{"formula": "La₄Pb₃", "sg": "#220", "case": "Ga_Pb, 1-in-12 replacement", "xc": "r2SCAN", "density of electronic states g(E) within roughly 0.4 eV on either side of the Fermi level [states/eV per atom]": 0.566}
{"formula": "NiAs-type titanium monosulfide", "case": "(101̄0) facet, t_film = 5.6 Å", "xc": "PBE", "remark": "doubtful: it includes the strain energy of another functional's geometry", "specific surface energy [J m⁻²]": 0.97}
{"formula": "As₃P", "sg": "#8", "xc": "PBE+D3(BJ)", "ΔE_mix vs. Cmce P and Cmce As [meV atom⁻¹]": 29.90}
{"formula": "MnP-type nickel monosilicide", "case": "(1 0 0) facet, t_film = 10.2 Å", "xc": "PBEsol", "specific surface energy [J m⁻²]": 2.44}
{"formula": "Cd₂Zn₃S₅", "sg": "#8", "xc": "PBEsol", "lattice parameter a [Å]": 6.754, "b-axis lattice constant [Å]": 3.900, "unit-cell edge length c [Å]": 16.31}
{"formula": "Ta2NbC3", "sg": "Immm", "xc": "rev-vdW-DF2", "remark": "doubtful: it includes the strain energy of another functional's geometry", "mixing energy relative to TaC and NbC in the Fm3̄m structure [meV atom⁻¹]": -4.353}
{"formula": "wurtzite magnesium sulfide", "sg": "#186", "case": "(101̄0) facet, t_film = 7.0 Å", "xc": "LDA", "CBM depth below vacuum [eV]": 3.43}
{"formula": "Cd₉TeSe₈", "sg": "#8", "case": "closely spaced dopants", "xc": "r2SCAN", "pair interaction energy E_int (negative values indicate attraction) [eV]": 0.005}
{"formula": "NiCu", "sg": "#129", "case": "(1 1 0) facet, t_film = 7.0 Å", "xc": "MEAM (force field)", "specific surface energy [J m⁻²]": 1.60}
{"formula": "YRh₃B", "sg": "#166", "case": "Zr_Y, 1-in-7 replacement", "xc": "PBEsol", "lattice parameter a [Å]": 5.857, "unit-cell edge length c [Å]": 7.170, "mean dopant-site bond length (CN = 12) [Å]": 2.866, "ΔV_atom/V_atom [%]": -0.604}
{"formula": "KFe₂As₂", "sg": "#139", "xc": "AM05", "density of electronic states g(E) within roughly 0.2 eV on either side of the Fermi level [states/eV per atom]": 0.867, "electron spin polarization in an energy window around E_F [%]": -66.30, "largest local spin magnetic moment μ_spin [μB]": 0.819}
{"formula": "bcc potassium", "case": "(0 0 1) facet, t_film = 5.2 Å", "xc": "WC", "remark": "doubtful", "density of electronic states g(E) within roughly 0.2 eV on either side of the Fermi level [states/eV per atom]": 0.881}
{"formula": "Pb₃SnI₈", "sg": "#10", "case": "atomically thin sheet, 2-layer", "xc": "PBE+D3", "ionization potential (IP) [eV]": 6.03}
{"formula": "rock-salt hafnium nitride", "sg": "#225", "case": "P_N, 1-in-16 replacement", "xc": "LDA", "remark": "doubtful: it includes the strain energy of another functional's geometry", "energy of substitution [eV]": 4.65}
{"formula": "zinc chromite", "sg": "#141", "case": "Oᵢ⁰, 28 atoms per supercell, pure elements as reference", "xc": "revPBE", "remark": "doubtful: it includes the strain energy of another functional's geometry", "E_f [eV]": 2.96}
{"formula": "Ga₆PAs₂Sb₃", "sg": "#6", "case": "Vac_Sb⁰ (site 2 of 3), calculated in a cell of 24 atoms", "xc": "PBE", "remark": "doubtful", "cell spin magnetic moment [μB]": 0.004, "largest local spin magnetic moment μ_spin [μB]": 0.001}
{"formula": "Pd", "sg": "Fm-3m", "case": "Cu substituting for Pd, 1 in 27", "xc": "optB86b-vdW", "remark": "doubtful", "density of electronic states g(E) within roughly 0.4 eV on either side of the Fermi level [states/eV per atom]": 1.485}
{"formula": "InGaP2", "sg": "P3m1", "case": "(11-20) surface, 4.0 Å film", "xc": "PBEsol", "CBM depth below vacuum [eV]": 3.84}
{"formula": "MoAlSi", "sg": "P3212", "case": "(0001) surface, 8.8 Å film", "xc": "PBEsol", "specific surface energy [J m⁻²]": 2.30}
{"formula": "Mg2TiGeO6", "sg": "R3", "xc": "r2SCAN", "remark": "doubtful: it includes the strain energy of another functional's geometry", "mixing energy relative to MgGeO₃ and MgTiO₃ in the R3̄ structure [meV atom⁻¹]": 24.55}
{"formula": "ZrSnO4", "sg": "P21/c", "xc": "PBEsol", "G_H [GPa]": 96.67, "Hill Young's modulus E_H [GPa]": 254.0, "polycrystalline Poisson's ratio ν (Hill average)": 0.314, "v_L (polycrystal) [km/s]": 7.318, "polycrystalline transverse sound velocity [km/s]": 3.813, "θ_D^el [K]": 564.4}
{"formula": "scandium aluminate", "sg": "#161", "case": "(112̄0) facet, t_film = 7.6 Å", "xc": "vdW-DF-C09", "ionization potential (IP) [eV]": 6.64}
{"formula": "Cs₂SnBr₃I₃", "sg": "#42", "xc": "PBE", "remark": "doubtful", "average ε_∞": 3.758, "n_avg (long-wavelength limit, mean over directions)": 1.938}
{"formula": "Al₃NAs₂", "sg": "#119", "case": "(1 0 0) facet, t_film = 7.5 Å", "xc": "PBE", "theoretical band-gap energy [eV]": 0.47}